{"formula": "substitutional Si on the Al site at the 180° domain wall lying in the (21-30) plane of wurtzite AlN", "case": "IDB*-type domain wall, kink period 2½ cells, stepping by propagation of existing kinks, biaxially strained -2% normal to the polar direction, charge +1, one defect for every 81 Å² of wall", "xc": "LDA on r²SCAN+rVV10 geometries", "remark": "not checked against measurements", "domain-wall propagation barrier in the absence of the defect, at equal wall area [eV]": 1.209}
{"formula": "a vacancy of N at the 180° domain wall on (10-10) in wurtzite AlN", "case": "the zigzag inversion boundary IDB*, charge +3, one defect per 93 Å² of wall, wall moving held flat", "xc": "HSE06 on r²SCAN+rVV10 geometries", "remark": "not checked against measurements", "domain-wall propagation barrier in the absence of the defect, at equal wall area [eV]": 3.071}
{"formula": "La_Hf–V_O pair at the 180° (100) DW in polar o-phase HfO2 (Pca2_1)", "case": "no sign change of the tetragonal X2⁻ mode, polar layers in register, net charge +1, defect at fractional positions (0.5, 0, 0.5) and (0.25, -0.25, 0.75) of the nonpolar parent, O site with CN = 3, wall area 51 Å² per defect, wall migration by the shift-inside path (O stays in its cation tetrahedron)", "xc": "HSE06 on r²SCAN+rVV10 geometries", "remark": "not checked against measurements; depends on the cell's width", "domain-wall propagation barrier in the absence of the defect, at equal wall area [eV]": 0.337}
{"formula": "Sc-for-Al and O-for-N co-substitution pair at the (10-10) 180° domain wall of wurtzite-structure AlN", "case": "zigzag IDB* wall, defect with q = +1 at (0.333, 0.667, 0) + (0.333, 0.667, 0.5) (non-polar parent cell, fractional), A_wall = 93 Å² per defect, flat-wall switching path", "xc": "LDA on r²SCAN+rVV10 geometries", "remark": "not checked against measurements", "domain-wall propagation barrier in the absence of the defect, at equal wall area [eV]": 2.976}
{"formula": "V_O at the 180° (100) DW in polar o-phase Hf0.5Zr0.5O2 (Pca2_1)", "case": "tetragonal distortion in phase across the boundary, polar layers not offset, cation planes alternating along the c axis, net charge +2, defect at nonpolar parent coordinates (0.25, 0.75, 0.25), O site of coordination number 3, 51 Å² of boundary per defect, boundary motion with O confined to its cation tetrahedron", "xc": "r²SCAN on r²SCAN+rVV10 geometries", "remark": "not checked against measurements; depends on the cell's width", "domain-wall propagation barrier in the absence of the defect, at equal wall area [eV]": 0.292}
{"formula": "La_Hf–V_O pair at the 180° (010) DW in polar o-phase Hf0.5Zr0.5O2 (Pca2_1)", "case": "tetragonal displacement pattern kept, polar layers unshifted, cations ordered on alternate (001) planes, +1 charge state, defect at (x, y, z) = (0, 0, 0) and (0.25, -0.25, 0.25) of the nonpolar parent cell, 3-fold O site, areal defect density 1/(53 Å²) on the wall, which moves with no O leaving its cation tetrahedron", "xc": "PBEsol on r²SCAN+rVV10 geometries", "remark": "not checked against measurements", "domain-wall propagation barrier in the absence of the defect, at equal wall area [eV]": 0.127}
{"formula": "aluminum substituted on the hafnium site at the 180° domain wall on (100) in ferroelectric Pca2_1 Hf0.5Zr0.5O2", "case": "tetragonal pattern preserved, polar layers aligned, layered cation ordering alternating along c, charge state -1, defect at (0, 0, 0) in the nonpolar parent cell, one defect per 51 Å² of wall area, wall motion with O remaining inside its cation tetrahedron", "xc": "HSE06 on r²SCAN+rVV10 geometries", "remark": "not checked against measurements; depends on the cell's width", "domain-wall propagation barrier in the absence of the defect, at equal wall area [eV]": 0.297}
{"formula": "interstitial O at the 180° domain wall on (010) in polar orthorhombic (Pca21) HfO2", "case": "tetragonal mode preserved across the wall, polar layers in registry, charge state -2, defect at (0, 0, 0.5) in the nonpolar parent cell, one defect per 53 Å² of wall, wall motion with O remaining inside its cation tetrahedron", "xc": "LDA on r²SCAN+rVV10 geometries", "remark": "not checked against measurements", "domain-wall propagation barrier in the absence of the defect, at equal wall area [eV]": 0.191}
{"formula": "a proton bound to O at the 180° domain wall on (100) in polar orthorhombic (Pca21) HfO2", "case": "with the tetragonal pattern reversed and the polar layers in register, charge +1, defect at (0.25, 0.25, 0.25) of the non-polar parent's cell, 4-fold O site, one defect per 51 Å² of wall, wall moving with oxygen crossing the cation plane", "xc": "HSE06 on r²SCAN+rVV10 geometries", "remark": "not checked against measurements", "domain-wall propagation barrier in the absence of the defect, at equal wall area [eV]": 0.097}
{"formula": "Y_Hf–V_O pair at the 180° (010) DW in polar o-phase HfO2 (Pca2_1)", "case": "no sign change of the tetragonal X2⁻ mode, polar layers in register, net charge +1, defect at fractional positions (0, 0, 0) and (0.25, -0.25, -0.25) of the nonpolar parent, O site with CN = 3, wall area 53 Å² per defect, wall migration by the shift-inside path (O stays in its cation tetrahedron)", "xc": "HSE06 on r²SCAN+rVV10 geometries", "remark": "not checked against measurements", "domain-wall propagation barrier in the absence of the defect, at equal wall area [eV]": 0.254}